{"formula": "tetragonal Ni-Pt-Mn compound Ni₂PtMn", "sg": "No. 123", "xc": "DFT-PBEsol", "polycrystalline P-wave velocity [km s⁻¹]": 5.324, "transverse elastic wave velocity in the polycrystal [km s⁻¹]": 2.895, "Debye characteristic temperature from elastic data [K]": 418.9}
{"formula": "orthorhombic La₂Br₄ICl", "sg": "No. 38", "xc": "hybrid DFT (HSE06)", "remark": "doubtful: it relaxed to a cell whose proportions differ from the given one's by over 8%", "polycrystalline P-wave velocity [km s⁻¹]": 1.952, "transverse elastic wave velocity in the polycrystal [km s⁻¹]": 1.114, "Debye characteristic temperature from elastic data [K]": 110.8}
{"formula": "orthorhombic Hf-Pd-In compound HfPdIn", "sg": "No. 63", "xc": "DFT-PBEsol", "polycrystalline P-wave velocity [km s⁻¹]": 4.027, "transverse elastic wave velocity in the polycrystal [km s⁻¹]": 1.946, "Debye characteristic temperature from elastic data [K]": 245.8}
{"formula": "tetragonal VFe₂ScN (vanadium iron scandium nitride)", "sg": "No. 123", "xc": "DFT-PBEsol", "polycrystalline P-wave velocity [km s⁻¹]": 6.878, "transverse elastic wave velocity in the polycrystal [km s⁻¹]": 3.730, "Debye characteristic temperature from elastic data [K]": 550.4}